DFT results

| Compound | Case | Method | Remark | Result |
|---|---|---|---|---|
| AlN(0001) with 3/4 ML NH2 and 1/4 ML NH3 on the top-layer Al atoms | reaction N-H* + MoO2Cl2 → N-MoOCl2(OH)*, A = 1.00 nm² per cell | optB88-vdW//r2SCAN+rVV10 | r2SCAN+rVV10 missed its lab check on barriers; a higher saddle may lie on the way; includes a surface proton's move; other bonds change too; the polar slab has an unscreened field | activation energy from the adsorbed state 0.40 eV |
| hydroxylated wurtzite ZnO(0001) surface with a bridging OH density of 5.6 nm⁻² | reaction O-H* + MoO2Cl2 → O-MoO2Cl* + HCl (first ligand exchange), A = 1.08 nm² per surface cell | r2SCAN+rVV10 | this method missed its lab check on barriers; a higher saddle may lie on the way; a more strongly bound state lies off this path; other bonds change too; the polar slab has an unscreened field | activation barrier relative to the adsorbed state 1.38 eV; overall reaction barrier, maximum energy rise from any state to a subsequent state, including product desorption 1.54 eV |
| amorphous SiO2 with 4.1 OH per nm², carrying the product of O-H* + Mo(cht)(CO)3 → O-Mo(CO)3(cht·H)* | reaction Mo(CO)3(cht·H)* + H2 → Mo(CO)2(cht·H)(H2)* + CO, A = 1.45 nm² per cell | HSE06-D3(BJ)//r2SCAN+rVV10 | not checked against measurements; from a constrained structure, not a true saddle; one patch of a glass that a learned potential made; the slab has a lower form | activation energy from the adsorbed state 1.08 eV; transition-state energy relative to the separated reactants 0.92 eV |
| non-crystalline HfO2 | reaction Hf-O + H2 → Hf-H + H-O of one molecule with one Hf-O bond, at the bond with the most stable TS found | r2SCAN+rVV10 | barely checked against measurements; a learned potential made the glass; probably about 0.2 eV too low, to judge by coupled cluster on molecules; the search is unsure in glasses with a metal; the attacked bond doesn't fully break; a higher saddle may lie on the way | reaction barrier measured from the molecule's most stable state beside the bond 0.65 eV |
| Cu2O(100) with 5.6 bridging OH/nm² (model of native copper oxide) | reaction C4H12NOSi* + H2O → C4H13NOSi + OH* at a full inhibitor layer of bis(dimethylamino)dimethylsilane (bound by SiMe2(NMe2)2 + H* → SiC4H12N* + C2H7N; 1.4 per nm²), A = 1.43 nm² per cell | rev-vdW-DF2//r2SCAN+rVV10 | r2SCAN+rVV10 missed its lab check on layers' densities and losses; the saddle may be that of another motion | activation energy from the adsorbed state 1.41 eV; transition-state energy relative to the separated reactants 0.86 eV |
| pristine TiN(100) | reaction InCp → C5H4In* + H* (by C-H scission, on the surface's metal atoms; InCp = (cyclopentadienyl)indium), A = 1.16 nm² per cell | rev-vdW-DF2//r2SCAN+rVV10 | r2SCAN+rVV10 missed its lab check on barriers; its electronic state is in doubt | activation energy from the adsorbed state 1.65 eV; transition-state energy relative to the separated reactants 0.99 eV |
| bare Mo(110) | reaction C5H7O2* + H2 → Hacac + H* at a full inhibitor layer of acetylacetone (enol) (bound by Hacac → C5H7O2* + ½ H2; 3.3 per nm²), 1.54 nm² cell | optB88-vdW//r2SCAN+rVV10 | r2SCAN+rVV10 missed its lab check on layers' densities and losses | activation energy from the adsorbed state 0.86 eV; transition-state energy relative to the separated reactants 0.78 eV; ΔE_rxn (separated reactants → adsorbed products) 0.49 eV; reaction energy from the separated reactants to the separated products 1.21 eV; reaction energy for desorption of the gaseous product 0.72 eV |
| a-Ta2O5 (4.7 OH/nm²) | reaction O-H* + HfCp2Cl2 → O-Hf(C5H5)2Cl* + HCl (HfCp2Cl2 = dichlorobis(cyclopentadienyl)hafnium), A = 1.27 nm² per cell | HSE06-D3(BJ)//r2SCAN+rVV10 | r2SCAN+rVV10 missed its lab check on barriers; one patch of a glass that a learned potential made; the slab has a lower form | activation energy from the adsorbed state 0.82 eV; transition-state energy relative to the separated reactants -0.92 eV |
| amorphous Al2O3 with 7.2 F/nm² | ligand transfer F* + Si(CH3)4 → CH3* + SiF(CH3)3, which hands CH3 to a top Al atom (originally bonded to 2 O and 2 F), surface area of 1.11 nm² per cell | ωB97M-V//r2SCAN+rVV10 | r2SCAN+rVV10 missed its lab check on barriers; a higher saddle may lie on the way; one patch of a glass that a learned potential made; the surface is metastable, as it has a lower form | activation barrier relative to the adsorbed state 1.44 eV; transition-state energy relative to the separated reactants 0.89 eV; reverse activation energy from the adsorbed products 1.03 eV; overall activation energy with desorption included, taken as the largest climb from any state to a later one 1.44 eV |
| bare Ru(0001) | reaction C6H13S* + H2O → HexSH + OH* at a full inhibitor layer of hexanethiol (bound by HexSH → C6H13S* + ½ H2; 5.7 per nm²), 1.57 nm² cell | r2SCAN+rVV10 | this method missed its lab check on layers' densities and losses; a higher saddle may lie on the way | activation energy from the adsorbed state 1.41 eV; transition-state energy relative to the separated reactants 1.04 eV |
| H-covered Si0.5Ge0.5(001)-2×1, strained to the lattice of Si (−2.0%) | reaction H* + H* → H2(g) (recombinative desorption) at neighbouring atoms of two dimers in one row (Ge-H and Ge-H), 2.36 nm² cell | rev-vdW-DF2//r2SCAN+rVV10 | r2SCAN+rVV10 missed its lab check on barriers; no saddle was found; one random arrangement of the alloy | barrier height 1.56 eV |
| clean α-MoO3(010) | ligand transfer O* + BF3 → O-BF2* + F*, which hands F to a top Mo atom (originally bonded to 6 O), surface area of 1.29 nm² per cell | r2SCAN+rVV10 | not checked against measurements; a structure isn't fully relaxed; no saddle was found; the slab may be too thin | activation barrier relative to the adsorbed state 0.79 eV; overall activation energy, taken as the largest climb from any state to a later one 0.79 eV |